| Compound | Space group | System | Theory | Remark | Result |
|---|---|---|---|---|---|
| Pt6Ga8Ge | R-3 | (10-11) surface, 11.8 Å film | r²SCAN+SOC | - | electronic density of states near the Fermi level (within about 0.2 eV) 0.317 states/eV per atom |
| Cd3SeTe2 | P2 | neutral selenium on the tellurium site (site 1 of 3), 24-atom cell, chemical potentials of the pure elements | PET-OMat-S+D3(BJ) (machine-learned potential) | - | defect formation energy -0.35 eV |
| Ta2WMoC4 | P3m1 | niobium incorporated on the tantalum sublattice (site 1 of 2), 1 out of 8 | PBEsol | - | electronic density of states near the Fermi level (within about 0.4 eV) 0.482 states/eV per atom |
| TiRh2Co | C2/m | - | PET-OMat-S (machine-learned potential) | - | Hill shear modulus 107.2 GPa; Young's modulus (Voigt–Reuss–Hill average) 270.8 GPa; elastic constant C11 276.9 GPa; elastic constant C12 124.2 GPa; elastic constant C13 159.4 GPa; elastic constant C33 282.4 GPa |
| Ni3Sb | Pm-3n | neutral antimony on the nickel site, supercell of 32 atoms, under nickel-rich conditions | PBEsol | - | defect formation energy 1.84 eV |
| Sr2AgGe2 | C2/m | neutral carbon interstitial, 30-atom cell, chemical potentials of the pure elements | r2SCAN | doubtful: it includes the strain energy of another functional's geometry | defect formation energy 1.95 eV |
| Sr2Cu4GeAs3 | C222 | lanthanum incorporated on the strontium sublattice, 1 out of 6 | HSE06 | - | electronic density of states near the Fermi level (within about 0.4 eV) 0.234 states/eV per atom |
| V3Mo3Si2 | R32 | (10-10) surface, 9.7 Å film | r²SCAN+D3(BJ) | - | calculated band gap 0.00 eV |